Calculated properties

r2SCAN on r2SCAN+rVV10 geometries run on La in place of Hf at the 180° domain wall on (010) in polar orthorhombic (Pca21) Hf0.5Zr0.5O2, with the tetragonal pattern kept and the polar layers in register, cations ordered in planes that alternate along c, at -1% biaxial strain across the polar axis, charge -1, defect at (0, 0, 0) of the non-polar parent's cell, one defect per 53 Å² of wall, wall moving with oxygen staying in its cation tetrahedron (remark: not checked against measurements; the wall slides freely from some places; uncorrected for its images' field, which can attract the wall) finished: E_a for domain-wall motion past the defect (overall, easy direction) = 0.387 eV, overall energy barrier for the domain wall to pass the defect, harder direction = 0.591 eV